First-principles data

compound  space group  case  theory  r2SCAN BTE lattice thermal conductivity at 300 K, averaged over x, y and z [W/m·K]  lattice contribution to the thermal conductivity along the least conducting axis at 300 K, calculated by solving the BTE with the r²SCAN functional [W/m·K]  highest-to-lowest directional ratio of lattice thermal conductivity κ_l at 300 K obtained by solving the BTE with r2SCAN force constants  mean relative spectral width of the phonon modes at 300 K from Boltzmann transport theory at the r²SCAN level [%]  coherence fraction κ_C/(κ_P + κ_C) at 300 K from r2SCAN BTE calculations [%]
CsInSb2As2  No. 20  temperature: 300  Boltzmann equation in r2SCAN+rVV10  1.14  0.50  3.53  1.39  3.64